Calculated properties

Within PET-OMat-S (machine-learned potential), orthorhombic PbGeSi$_2$O$_8$ (space group #71) is found to have a bulk modulus of 201 GPa.
tetragonal Sc$_3$Ru$_2$Cd (space group #123) was studied in DFT (PBEsol), where its shear modulus (Hill average) equals 48.14 GPa, its Young's modulus (Hill average) equals 126.1 GPa, its elastic constant C11 equals 207.8 GPa, its elastic constant C12 equals 80.60 GPa, its elastic constant C13 equals 77.07 GPa and its elastic constant C33 equals 135.0 GPa.